HfTaGe (P4/nmm), (001) surface, 14.8 Å film by PET-OMat-S (machine-learned potential) → surface formation energy 1.65 J m⁻²
Sb3O4Cl (P2/c), neutral vacant O site (2-fold site), periodic cell with 32 atoms by RS-DDH → theoretical maximum gap around the Fermi energy 3.215 eV, theoretical gap between the highest occupied and lowest unoccupied levels 3.215 eV
BaIrAlO6 (P312) by GGA-PBEsol → lowest zone-centre optic mode frequency (negative when imaginary) 82.75 1/cm
SrAcFeO4 (I4mm), neutral Fe vacancy, 35-atom cell by r²SCAN+rVV10 → density of states within about 0.4 eV of the Fermi energy 0.097 states/eV per atom, spin polarization near E_F 82.72 %, net magnetic moment of the simulation cell (spin only) 17 Bohr magnetons, maximum local spin moment 3.365 Bohr magnetons